Computed values

Calculations on SrTa2N4 (Cmcm) with r2SCAN + spin-orbit coupling (remark: The undoped crystal's own electrons and holes change the coefficient by 10 μV/K or more up to 10¹⁸ per cm³ at 600 K and up to 10¹⁹ at 900 K, and the second set's often at heavier doping and lower temperature too. Those values, of which some even have their sign reversed, hang on the gap, and on giving electrons and holes the same relaxation time. r2SCAN usually makes a gap too narrow. HSE06 gives these bands a gap of 1.15 eV) yield a c-axis electrical conductivity per relaxation time σ/τ of the undoped material at 300 K of 1e-05 ×10¹⁸ per Ω m s, a c-axis electrical conductivity per relaxation time σ/τ of the undoped material at 600 K of 0.014 ×10¹⁸ per Ω m s and a c-axis electrical conductivity per relaxation time σ/τ of the undoped material at 900 K of 0.18 ×10¹⁸ per Ω m s.
With r2SCAN + spin-orbit coupling, we obtain for chalcopyrite InGaP2 (I-42d) an intrinsic a-axis conductivity per unit relaxation time (σa/τ) at T = 900 K of 0.00032 ×10¹⁸ per Ω m s and a c-axis electrical conductivity per relaxation time σ/τ of the undoped material at 900 K of 0.00031 ×10¹⁸ per Ω m s.